Simulation summary

compound  system  functional  remark  result
OH-terminated amorphous SiO2 (4.1 OH nm⁻²)  band of the Si-O stretch of O bonded to Hf and Si (mixed with the Si-O stretch of OH bonded to Si; motion of the slab's own bonds; the higher in wavenumber of 2 such; one mode per cell) at the reacting site after the step O-H* + O-Hf(C5H5)(NMe2)2* → (O)2Hf(C5H5)(NMe2)* + HNMe2 (earlier: HfCp(NMe2)3 binds at O-H and loses NMe2 as HNMe2), 1.5 nm² cell  DFT (PBEsol)  not checked against measurements; one small patch, and a learned potential made the glass; the product may have lower forms; rough, from few k-points  infrared intensity (per cell, summed over both in-plane directions) 50 km/mol
(0001)-oriented β-Si3N4 with 6.0 NH2 and 6.0 NH surface species per nm²  band of the rock of NH2 bonded to two Si (one mode per cell) at the reacting site after the step N-H* + MoF6 → N-MoF5* + HF, 1.5 nm² cell  DFT (PBEsol)  not checked against measurements; the product may have lower forms; less sure, as it couples to atoms that were held  infrared intensity (per cell, field normal to the surface) 0.7 km/mol
otherwise H-covered Ge(001)-2×1, with its top layer of Si  band of the bend of H bonded to two Si (mixed with the bend of SiH bonded to two Ge; the higher in wavenumber of 2 such; one mode per cell) at the reacting site after the step Cl* + H* → HCl(g) (with both atoms from the first of two neighbouring top atoms that aren't dimerised (SiH-Cl and SiH-H); each site atom also has an outer H), 2.6 nm² cell  DFT (PBEsol)  not checked against measurements; the product may have lower forms; rough, from few k-points  infrared intensity (per cell, summed over both in-plane directions) 0.6 km/mol
Ru(0001) (clean)  band of the up-and-down vibration of H bonded to three Ru (one mode per cell) at the reacting site after the step NH3 → NH2* + H* (NH3 dissociates at a bond to H), 1.0 nm² cell  r²SCAN+rVV10  not checked against measurements; the product may have lower forms  infrared intensity (per cell, field normal to the surface) 0.1 km/mol
bare Si(001) slab with the (2×1) reconstruction  band of the Ge-Si stretch of SiH2 bonded to C and Ge (one mode per cell) at the reacting site after the step SiH3CH3(g) → SiH2CH3* + H* (at neighbouring atoms of two dimers in one row (bare Ge and bare Ge)), 2.4 nm² cell  rev-vdW-DF2  not checked against measurements; the product may have lower forms  infrared intensity (per cell, field normal to the surface) 0.2 km/mol
OH-terminated α-Al2O3(0001) with 15.3 bridging OH nm⁻²  band of the C-C stretch of CH bonded to two C and Hf (mixed with the bend of CH bonded to two C and Hf; the highest in wavenumber of 4 such; one mode per cell) at the reacting site after the step O-H* + Hf(MeCp)2Me(OMe) → O-Hf(MeCp)2(OMe)* + CH4, 1.4 nm² cell  rev-vdW-DF2  not checked against measurements; the product may have lower forms  infrared intensity (per cell, field normal to the surface) 0.1 km/mol
AlN(0001) with OH and H2O coadsorbed in a 3:1 ratio and occupying all top-layer Al sites  band of the O-H stretch of hydrogen-bonded OH2 bonded to Al (the 6th highest in wavenumber of 6 such; one mode per cell), 1.0 nm² cell  rev-vdW-DF2  not checked against measurements; the slab has an unscreened polarization field  infrared intensity (per cell, field normal to the surface) 2.1 km/mol
clean Si0.25Ge0.75(001)-2×1  band of the antisymmetric Si-Cl stretch of Cl bonded to Si (one mode per cell) at the reacting site after the step SiH2Cl2(g) → SiHCl2* + H* (at the two atoms of one dimer (bare Si and bare Si)), 2.5 nm² cell  rev-vdW-DF2  not checked against measurements; the product may have lower forms  infrared intensity (per cell, field normal to the surface) 0.2 km/mol
hydroxylated bixbyite In2O3(111), with 3.4 bridging OH per nm²  band of the antisymmetric Hf-Cl stretch of Cl bonded to Hf (mixed with the skeletal bend at In bonded to six O; the higher in wavenumber of 2 such; one mode per cell) at the reacting site after the step O-H* + HfCl4 → O-HfCl3* + HCl, 1.8 nm² cell  r²SCAN+rVV10  not checked against measurements; the product may have lower forms; less sure, as it couples to atoms that were held  infrared intensity (per cell, field normal to the surface) 0.0 km/mol
(-111) facet of monoclinic HfO2 hydroxylated to 2.3 terminal and 2.3 bridging OH sites per nm²  band of the antisymmetric Hf-O stretch of O bonded to three Hf (mixed with the skeletal bend at Hf bonded to Cl and six O; one mode per cell) at the reacting site after the step O-H* + HfCl4 → O-HfCl3* + HCl, 1.3 nm² cell  DFT (PBEsol)  not checked against measurements; the product may have lower forms  infrared intensity (per cell, field normal to the surface) 80 km/mol
Co(0001) (clean)  band of the symmetric C-H stretch of CH2 bonded to C and S (one mode per cell) at the reacting site after the step EtSH → SEt* + H* (EtSH dissociates at a bond to H), 0.8 nm² cell  r²SCAN+rVV10  not checked against measurements; the product may have lower forms  infrared intensity (per cell, field normal to the surface) 0.3 km/mol
hydroxyl-terminated monoclinic ZrO2(-111) with 2.3 terminal and 2.3 bridged OH per nm² plus 2.3 coadsorbed H2O per nm²  band of the free O-H stretch of hydrogen-bonded OH2 bonded to Zr (3 modes per cell), 1.3 nm² cell  rev-vdW-DF2  not checked against measurements  infrared intensity (per cell, field normal to the surface) 0.6 km/mol